Simulation summary

- Al(CH₃)₃* + MoO₂F₂* → Al(CH₃)₃F* + MoO₂F* on Mo(110): RPBE//rev-vdW-DF2 (remark: this method puts whole depositions too far uphill) Δ_rE for separately adsorbed species -0.19 eV
- cyclo[CH₂CH₂CH₂CH₂CH]* ⟶ cyclo[CH₂CH₂CH₂CHCH]* + H* on RuAl(100) with Al termination: r²SCAN+rVV10//rev-vdW-DF2 (remark: not checked against measurements) Δ_rE for separately adsorbed species 0.57 eV
- Si(100)-(2×1) with one Si–OH and one Si–H per dimer and all Si–OH sites along the same edge of the row, reaction O-H* + HfCl4 → O-HfCl3* + HCl, slab cell with a surface area of 1.18 nm²: r²SCAN+rVV10 (remark: not checked against measurements) reaction energy from the separated reactants to the adsorbed products -0.69 eV, ΔE_rxn (separated reactants → separated products) -0.49 eV, desorption energy of the gaseous by-product 0.20 eV
- hydrogenated amorphous silicon nitride (SiN:H) with 20% H (modelled as Si44N62H26), reaction Si-H + NH3 → Si-NH2 + H2 of one molecule with one Si-H bond, at one 1.48 Å bond picked as typical, with the attacked Si bonded to H at 1.48, N at 1.71, N at 1.75 and N at 1.75 Å, and the leaving H to 1 Si: PBE0-D3(BJ) on r²SCAN+rVV10 geometries (remark: the same calculation in r2SCAN+rVV10 missed its lab check on reaction energies; the glass is a bond-switching model) E_products − E_reactants (free molecule and empty glass as reactants, byproduct removed to the gas phase) -0.41 eV
- amorphous HfO₂ film surface with an areal OH density of 6.7/nm², reaction [C6H5S]* + Hf(NMe2)4 → NMe2* + [C6H5S]Hf(NMe2)3 (Hf(NMe2)4 = tetrakis(dimethylamido)hafnium) at a full inhibitor layer of benzenethiol (bound by PhSH + OH* → C6H5S* + H2O; 4.2 per nm²), less one molecule per cell,, slab cell with a surface area of 1.19 nm²: r²SCAN+rVV10 (remark: not checked against measurements; one patch of a glass that a learned potential made) reaction energy from the separated reactants to the adsorbed products -0.77 eV
- reaction Al(CH3CH(CH3)O)* → Al* + CH3CH(CH3)O* on Al-terminated γ-TiAl(110): rev-vdW-DF2 (remark: this method puts whole depositions too far uphill) Δ_rE for separately adsorbed species 0.39 eV
- reaction TiCp2* + H* → Ti(Cp)* + CpH* on Si-terminated C54-TiSi2(111): RPBE//rev-vdW-DF2 (remark: this method puts whole depositions too far uphill) Δ_rE for separately adsorbed species -0.45 eV
- a-SiC:H with 42 at.% H (modeled as Si₄₀C₄₄H₆₀), reaction Si-H + H2 → Si-H + H2 of one molecule with one Si-H bond, lowest value found among bonds of this type: PBE0-D3(BJ) on r²SCAN+rVV10 geometries (remark: the same calculation in r2SCAN+rVV10 missed its lab check on reaction energies; the glass is a bond-switching model; an exchange, so it measures only a rearrangement of the glass) E_products − E_reactants (free molecule and empty glass as reactants, byproduct removed to the gas phase) 0.00 eV
- ZnO(10-10) (wurtzite, P6_3mc, clean surface), etch step HF(g) → F (on 1 Zn) + H (on 1 O) (HF splitting its H-F bond, starting over Zn and O), 1.34 nm² slab model: RPBE//r²SCAN+rVV10 (remark: not checked against measurements) product energy minus the sum of the isolated reactant energies -1.10 eV
- clean Cu(111) surface, reaction Hf(NMe2)4 → Hf(NMe2)3* + NMe2* (Hf(NMe2)4 = tetrakis(dimethylamido)hafnium) at a full inhibitor layer of ethanol (bound by EtOH → C2H5O* + ½ H2; 4.7 per nm²), slab cell with a surface area of 1.48 nm²: r²SCAN+rVV10 (remark: not checked against measurements; a product has no bond to the surface, and might desorb; includes a rearrangement of the surface; the inhibitors move aside, over an unknown barrier) reaction energy from the separated reactants to the adsorbed products -0.87 eV
- P(CH₃)₂(a) → PCH₃(a) + CH₃(a), θ-CuAl₂(001), Al termination: r²SCAN+rVV10//rev-vdW-DF2 (remark: not checked against measurements) Δ_rE for separately adsorbed species -0.48 eV
- the reaction SiClOC(CH3)(CHC(CH3)(O))* → acac* + SiCl* on Ru/Si-terminated CsCl-type RuSi(110), acac: acetylacetonate: rev-vdW-DF2 (remark: not checked against measurements) Δ_rE for separately adsorbed species 0.58 eV
- reaction Ru(cymene)* → Ru* + cymene* on Ru(10-15), cymene: p-cymene: r²SCAN+rVV10//rev-vdW-DF2 (remark: this method puts whole depositions too far uphill) Δ_rE for separately adsorbed species 0.23 eV
- reaction Ni(iPr-dad)* → Ni* + iPr-dad* on Ni-terminated δ-Ni2Si(100) (axes b < a < c), iPr-dad: 1,4-diisopropyl-1,4-diazabutadiene: RPBE//rev-vdW-DF2 (remark: this method puts whole depositions too far uphill) Δ_rE for separately adsorbed species 0.19 eV
- reaction ZrI4* + SiH3* → ZrI3* + SiH3I* on Si-terminated ZrSi2(021) (axes c < a < b): optB88-vdW//rev-vdW-DF2 (remark: this method puts whole depositions too far uphill) Δ_rE for separately adsorbed species 0.93 eV
- amorphous TiO₂ film surface with an areal OH density of 4.1/nm², reaction O-H* + Ti(NMe2)4 → O-Ti(NMe2)3* + HNMe2 (Ti(NMe2)4 = tetrakis(dimethylamido)titanium) at a full inhibitor layer of aniline (bound by aniline + OH* → C6H6N* + H2O; 2.7 per nm²), slab cell with a surface area of 1.46 nm²: optB88-vdW//r²SCAN+rVV10 (remark: not checked against measurements; a surface atom is drawn up, over an unknown barrier; one patch of a glass that a learned potential made) reaction energy from the separated reactants to the adsorbed products -1.82 eV, ΔE_rxn (separated reactants → separated products) -0.54 eV
- amorphous SiO₂ film surface with an areal OH density of 4.1/nm², reaction O-H* + RuCp2 → O-Ru(C5H5)* + CpH (RuCp2 = bis(cyclopentadienyl)ruthenium), slab cell with a surface area of 1.45 nm²: ωB97M-V//r²SCAN+rVV10 (remark: not checked against measurements; includes a surface proton's move; one patch of a glass that a learned potential made; the reference surface relaxed to a lower form; the slab has a lower form) reaction energy from the separated reactants to the adsorbed products 0.68 eV, ΔE_rxn (separated reactants → separated products) 1.60 eV, desorption energy of the gaseous by-product 0.92 eV
- WOF₄(a) + Si(a) → WOF₃(a) + SiF(a) on tetragonal WSi₂(112) (Si-terminated): r²SCAN+rVV10//rev-vdW-DF2 (remark: this method puts whole depositions too far uphill; the surface itself rearranges) Δ_rE for separately adsorbed species -2.19 eV
- the reaction Co(CH3CH(CH3)NC(CH2)NCH(CH3)CH3)* → Co* + CH3CH(CH3)NC(CH2)NCH(CH3)CH3* on Si-terminated CoSi2(111): RPBE//rev-vdW-DF2 (remark: this method puts whole depositions too far uphill) Δ_rE for separately adsorbed species -0.20 eV
- surface reaction Ir(CH₂CHCH₂)(CO)₃(ads) + H(ads) → Ir(CO)₃(ads) + CH₃CHCH₂(ads) on Si-terminated IrSi(011) (lattice parameters b < a < c): RPBE//rev-vdW-DF2 (remark: this method puts whole depositions too far uphill) Δ_rE for separately adsorbed species -1.00 eV
- step in which adsorbed Al(C₂H₅)₂ and adsorbed RhF₆ react to give adsorbed Al(C₂H₅)₂F and adsorbed RhF₅ on Al/Rh-terminated RhAl(110): optB88-vdW//rev-vdW-DF2 (remark: this method puts whole depositions too far uphill) Δ_rE for separately adsorbed species -4.30 eV
- amorphous carbon-doped silicon oxide (SiCOH) with a methyl/Si molar ratio of two thirds (represented by Si₂₇C₁₈O₄₅H₅₄), reaction Si-CH3 + HCl → Si-Cl + CH4 of one molecule with one Si-CH3 bond, single typical site: bond length 1.84 Å, Si under attack with 3 O and 1 C neighbors, departing C with 3 H and 1 Si neighbors and angles to the bond of 111°, 111° and 111°: r²SCAN on r²SCAN+rVV10 geometries (remark: the same calculation in r2SCAN+rVV10 missed its lab check on reaction energies; the glass is a bond-switching model) E_products − E_reactants (free molecule and empty glass as reactants, byproduct removed to the gas phase) -1.08 eV
- CH₂NH* dissociation to CHNH* + H* over Si-terminated HfSi(210) (lattice constants b < c < a): rev-vdW-DF2 (remark: not checked against measurements) Δ_rE for separately adsorbed species 0.20 eV
- elementary step MoO₂(NH₂)Cl* → MoO₂(HCl)(NH)* on β-Mo₂N(001) with Mo/N termination: r²SCAN+rVV10//rev-vdW-DF2 (remark: this method puts whole depositions too far uphill) Δ_rE for separately adsorbed species 2.87 eV